Computed values

orthorhombic ordered InP<sub>0.5</sub>As<sub>0.5</sub> [Pmm2], +3% isotropic strain within the (001) plane | DFT-PBEsol | volume 27 Å³ per atom
Ga4P2AsSb [Amm2], on the lattice of In4P2AsSb | DFT-HSE06 (remark: doubtful: the step to a band edge, which was taken from another method's bands, may not hold here) | calculated band gap 0.0 eV
B1 magnesium monosulfide, shear strain of +3.6% between the [001] and [110] directions | DFT-r2SCAN (remark: doubtful) | electron effective mass 0.35 electron masses
trigonal In1 O3 Sc1 [P3m1], (11-20) in-plane biaxial strain of +2.4%, no out-of-plane cell relaxation | DFT-r2SCAN | calculated smallest direct gap 2.452 eV